MgMn2Zn [F-43m], (110) surface
functional: DFT (r2SCAN)
work function: 4.07 eV

CoH [P63/mmc]
functional: DFT (r2SCAN)
volume: 6.2 Å³ per atom

Mn2IrAl [P4/mmm], (111) surface
functional: DFT (r2SCAN)
surface energy per unit area: 1.93 J m-2

BiSe2 [C2/m]
functional: r²SCAN+rVV10
density ρ: 6.75 g/cm3
decomposition energy (negative if stable): 40 meV/atom
cohesive energy (E_coh): 2.98 eV per atom

TiY3O6 [Cmc2_1]
functional: r²SCAN+U
calculated energy band gap: 1.78 eV

GeO2 [I4/m], (110) surface
functional: DFT (r2SCAN)
ionization energy: 8.85 eV

Sc2TlCs3Te6 [C2/c]
functional: hybrid DFT (HSE06)
volume: 47.5 Å³ per atom

Be4W3B4 [Immm]
functional: DFT (r2SCAN)
net spin moment: 0.00 μB per atom

In2Ge2Te5 [P-3m1]
functional: r²SCAN+rVV10
volume: 32.5 Å³ per atom

InY3BaSi2 [Pmc2_1]
functional: DFT (r2SCAN)
remark: the magnetic order is undecided
largest local moment: 0.13 Bohr magnetons
volume magnetization μ0M: 0.03 T
abs(P(EF)): 31 %

AlNb3 [P4_2/n]
functional: DFT (r2SCAN)
volume: 17.9 Å³ per atom

Ti2Zn3Si [P-1]
functional: DFT (r2SCAN)
density ρ: 6.01 g/cm3
decomposition energy (negative if stable): 57 meV/atom
cohesive energy (E_coh): 3.45 eV per atom
total density of states (TDOS) at EF: 0.38 per eV per atom